First-principles data

Crystal & Space group & System & Method & Remark & Result \\
\hline
Y2Ru2GeSi & P4mm & at 4 GPa & HSEsol & - & volume 18.4 Å3/atom \\
In2PBi & I-42d & - & HSE06 hybrid DFT & doubtful: it includes the strain energy of another functional's geometry & formation energy -0.15 eV atom⁻¹ \\
Al3As2Sb & P3m1 & -1% biaxial strain in the (0001) plane & GGA-PBEsol & - & lowest optical phonon frequency at Γ (imaginary shown as negative) 49.51 cm^-1; average κ_L at room temperature 30.50 W m-1 K-1; κ_L (⊥ c, 300 K) 33.91 W m-1 K-1; κ_L,c(300 K) 23.67 W m-1 K-1; mean κ_lat of the monoisotopic crystal at room temperature 30.80 W m-1 K-1 \\
triclinic Al2N3P3Si2Sr2 & #1 & - & r2SCAN meta-GGA & doubtful & direction-averaged hole mass m_h (harmonic mean) 0.685 m0 \\
cubic MgSY3 & #221 & - & GGA-PBEsol & - & formation energy -0.80 eV atom⁻¹ \\
rhombohedral BiHf2NaO6 & #146 & - & r2SCAN meta-GGA & - & direction-averaged hole mass m_h (harmonic mean) 2.890 m0 \\
Ti5ZnAl4 & P4/mmm & - & rev-vdW-DF2 & - & formation energy -0.38 eV atom⁻¹ \\
monoclinic Cd2Mg2S3Te & #6 & - & PET-MAD-S 1.6 (machine-learned potential) & - & polycrystalline transverse sound velocity 1.786 km/s; Debye temperature Θ_D from the average sound velocity 197.2 K \\
monoclinic ordered Sn0.5Ge0.25Si0.25 & #5 & +1.2% uniaxial strain along [100] & GFN1-xTB (tight binding) & - & volume 27.6 Å3/atom \\
rhombohedral BaCoF6 & #166 & - & r2SCAN meta-GGA & - & lattice constant a 7.384 Å; cell length c 7.115 Å; D_calc 4.601 g/cm3; average nearest-neighbor distance ⟨d_NN⟩ 1.966 Å \\
trigonal AsHMgRa & #156 & - & mTASK & - & electron effective mass m* 0.37 m0 \\
tetragonal H5InK2 & #123 & - & HISS & - & lowest optical phonon frequency at Γ (imaginary shown as negative) 70.07 cm^-1 \\
cubic MgOZr3 & #221 & - & GGA-PBEsol & - & shear modulus (VRH average) 30.41 GPa; VRH-averaged elastic modulus E 84.47 GPa; elastic stiffness c11 158.0 GPa; elastic stiffness c12 110.6 GPa; elastic stiffness c44 35.97 GPa; Poisson's ratio (Hill) 0.389 \\
YZrCu2 & Fm-3m & - & GGA-PBEsol & - & volume 18.3 Å3/atom \\
orthorhombic AlB2N3 & #44 & +2% biaxial strain in the (010) plane & LAK & - & strain energy 11.33 meV atom⁻¹; mean in-plane stress (negative in compression) 12.93 GPa \\
AgCuGa2TeS3 & Cm & - & r2SCAN meta-GGA & doubtful & direction-averaged hole mass m_h (harmonic mean) 0.373 m0 \\
SrPbF6 & R-3 & - & DD-PBE0 & - & theoretical minimum vertical band gap 7.514 eV \\
tetragonal LaNRh2Si2 & #139 & +1.5% biaxial strain in the (100) plane & OFR2 & - & volume 15.9 Å3/atom \\
MgNi2Al & P4/mmm & - & GGA-PBEsol & without LO-TO splitting & ω_max(Γ) 362 cm^-1 \\
trigonal CoNi3Pt2 & #156 & - & EAM (force field) & - & shear modulus (VRH average) 59.49 GPa; VRH-averaged elastic modulus E 160.8 GPa; elastic stiffness c11 267.9 GPa; elastic stiffness c12 142.4 GPa; elastic stiffness c13 128.4 GPa; elastic stiffness c33 294.6 GPa \\
orthorhombic FSSb & #62 & - & DD-RSH-CAM & - & theoretical band-gap energy 2.42 eV \\
rock-salt BaO & Fm-3m & -2.4% biaxial strain in the (001) plane & GGA-PBEsol & - & volume 20.1 Å3/atom \\
monoclinic Cu4LiNa3S4 & #12 & - & HSE12s & - & volume 17.3 Å3/atom \\
hexagonal NiO2 & #186 & +1.5% biaxial strain in the (0001) plane & vdW-DF-cx & doubtful: it relaxed to a cell whose proportions differ from the given one's by over 8% & volume 9.7 Å3/atom \\